Calculated properties

When Mo₃WS₇Se [P3m1] (-1% isotropic strain within the (0001) plane) is calculated with r2SCAN+rVV10 (remark: doubtful), the mean electron mass is 0.71 electron masses.

When Al₄ScBN₆ [P3m1] is calculated with GLLB-SC, the mean electron mass is 1.63 electron masses.

When VTaSc₂O₈ [I-4] (+1.5% isotropic strain within the (001) plane) is calculated with DFT (r2SCAN) (remark: doubtful), the mean electron mass is 3.58 electron masses.

When NbCuO₃ [R-3] is calculated with DFT (PBE) (remark: doubtful), the mean electron mass is 2.40 electron masses.

When ZnPbSSe [Pmm2] is calculated with DFT (PBE) (remark: doubtful: the gap is so narrow that the bands may be inverted), the mean electron mass is 0.33 electron masses.

We ran DFT (PBEsol) on Sr3Ti2SnO9 [P4/mmm] and found that its mean electron mass is 0.61 electron masses.

When ZrHfSr₂O₆ [Pmm2] (at the lattice parameters of Sr₂HfTiO₆) is calculated with DFT (PBE), the mean electron mass is 0.60 electron masses.

We ran PBE+D3(BJ) on Mo2SSe3 [P3m1] and found that its mean electron mass is 0.55 electron masses.

When Rb₄Si₂GeCS₂ [Cm] (uniaxially strained by +1.6% along [100]) is calculated with PBEsol+D3(BJ), the mean electron mass is 0.62 electron masses.

We ran DFT (PBE) on KCsClI [P4/mmm] (at 2 GPa) and found that its mean electron mass is 0.40 electron masses.

We ran DFT (PBEsol) on SiO2 [I41/amd] and found that its mean electron mass is 0.42 electron masses. As measured, SiO2 (amorphous) has an electron mass of 0.5 m_e (film, tunnelling effective mass, thermally grown thin oxide, Fowler-Nordheim tunnelling).

We ran PBE+D3(BJ) on HfSeS [P3m1] and found that its mean electron mass is 0.50 electron masses.

When CuPt-ordered GaInP₂ [R3m] (uniaxially strained by +1.5% along [0001]) is calculated with revPBE+D3(BJ), the mean electron mass is 0.09 electron masses. Experimentally, GaInP2 (partially ordered, R3m) has an electron mass of 0.08 m_e (film, from linear shift of interface free-electron to acceptor line in GaAs/GaInP2 heterostructure, magneto-photoluminescence).

When a freestanding sheet of GaIn₃Te₄ is calculated with DFT (LDA), the mean electron mass is 0.14 electron masses.

We ran GFN1-xTB (tight binding) on a freestanding sheet of W₂S₃Se (biaxial strain ε∥ = -1%) (remark: doubtful) and found that its mean electron mass is 0.47 electron masses.

We ran PBE+D3(BJ) on Mo₂WS₆ [P3m1] (uniaxially strained by +1% along [11-20]) (remark: doubtful) and found that its mean electron mass is 0.63 electron masses.

When In2GaAlN4 [Pm] is calculated with DFT (LDA), the mean electron mass is 0.11 electron masses.

We ran DFT (PBEsol) on a freestanding sheet of MoSTe (-1% uniaxial strain along the shortest lattice vector) (remark: doubtful) and found that its mean electron mass is 0.67 electron masses.

We ran DFT (PBEsol) on 3C-carborundum (uniaxial [001] strain of +2.4%, laterally clamped) and found that its mean electron mass is 0.29 electron masses. In the lab, unstrained SiC (zincblende, F-43m) shows an electron mass of 0.31 m_e.

We ran DFT (r2SCAN) on Hf₂Pb₃S₇ [I4/mmm] and found that its mean electron mass is 0.29 electron masses.

When β-CdH₂O₂ (uniaxial [11-20] strain of +4.5%, laterally clamped) is calculated with DFT (LDA), the mean electron mass is 0.30 electron masses.

We ran DFT (r2SCAN) on Ba₅P₄ [Pnma] (uniaxially strained by +1.6% along [001]) (remark: doubtful) and found that its mean electron mass is 1.73 electron masses.

We ran RPBE on Ti₂SnBa₃O₉ [P4/mmm] and found that its mean electron mass is 0.65 electron masses.

We ran r2SCAN+rVV10 on Hf₃N₄ (trihafnium tetranitride) [I-43d] and found that its mean electron mass is 0.56 electron masses.